Q: What does transition-state theory on r2SCAN+rVV10 (no better than guessing on published processes) give for the initial uptake of bis(cyclopentadienyl)dimethylhafnium after the inhibitor (dimethylamino)trimethylsilane (100 Pa; a full layer wherever it stays) on bare W(110) versus amorphous SiO2 with 4.1 OH per nm² (precursor at 10 Pa) (remark: this method missed its lab check on sticking probabilities; first steps on ideal surfaces, not a film's selectivity; one patch of a glass that a learned potential made; the slab has a lower form; this approach missed its lab check on selectivity; uptake on SiO2 is rough; uptake on W(110) is rough)?
A: The log10 of the uptake rate on W(110) over that on SiO2 (150 °C) is 7.4 and the log10 of the uptake rate on W(110) over that on SiO2 (250 °C) is 5.5.